ordered Al0.5In0.5N in P-4m2, No. 115, on the lattice of AlGaN2
functional: PW91
m_e*: 0.22 m_0

Cd4SSe2Te in P3m1, No. 156
functional: GLLB-SC
m_e*: 0.10 m_0

H2SeO3 in P1, No. 1, at 4 GPa
functional: PBEsol+D3(BJ)
m_e*: 0.84 m_0

copper aluminum ditelluride, two-dimensional crystal, +3% uniaxial strain in its plane, at right angles to a shortest lattice vector
functional: GLLB-SC
m_e*: 0.20 m_0

cubic boron phosphide
functional: r²SCAN
m_e*: 0.30 m_0
measured: electron mass 0.67 m_e (zincblende, 300 K)

Al5PAs3Sb in Cm
functional: PBE+D3(BJ)
remark: doubtful
m_e*: 0.36 m_0

W3MoS4Se4 in P3m1, No. 156, -1% biaxial strain in the (0001) plane
functional: GLLB-SC
m_e*: 0.54 m_0

PbMg2SeTe2 in Imm2, No. 44, +2% uniaxial strain along [010], other dimensions held
functional: r²SCAN
m_e*: 0.59 m_0

scandium gallium oxide ScGa3O6 in R3, No. 146
functional: mBJ
m_e*: 0.42 m_0

β-gallium selenide, +3.38% shear strain between [1-100] and [0001]
functional: SCAN
remark: doubtful
m_e*: 0.13 m_0
measured: unstrained GaSe (hexagonal, P63/mmc): electron mass 1.6 m_e (along c)

strontium metaantimonate in P-31m, No. 162, on the lattice of SrBi2O6
functional: PBE
m_e*: 0.37 m_0

barium calcium titanium oxide Ba2CaTi3O9 in P-3m1, No. 164, on the lattice of Ba2SrTi3O9
functional: vdW-DF-C09
m_e*: 0.56 m_0